DFT results

A freestanding sheet of MoO3 (-2% in-plane biaxial strain) was studied in r²SCAN (remark: doubtful), where its average in-plane stress (tensile positive) equals -3.812 N/m.
Within optB88-vdW, NbMoPt6 in P-6m2 (uniaxially strained by +2% along [0001]) is found to have a N(E) within ~0.2 eV of EF of 0.570 states/eV per atom, an elastic strain energy of 5.785 meV atom⁻¹ and a σ (uniaxial, tension positive) of 5.858 GPa.
Experimentally, CsPbBr3 (Pm-3m) has a = 5.874 Å (cubic perovskite). Experimentally, CsPbBr3 (orthorhombic, Pnma) has a density of 4.86 g/cm³. cubic CsPbBr3 in Pm-3m was studied in PBE, where its lattice parameter a equals 6.006 Å, its mass density equals 4.445 g/cc, its average nearest-neighbor distance ⟨dNN⟩ equals 3.252 Å, its minimum first-shell distance around Pb equals 3.003 Å and its longest Pb–neighbour distance in the first coordination sphere equals 3.003 Å.
Within LDA, NiAs-type CrSb (at p = 2.5 GPa) is found to have a relative volume variation of -2.203 %.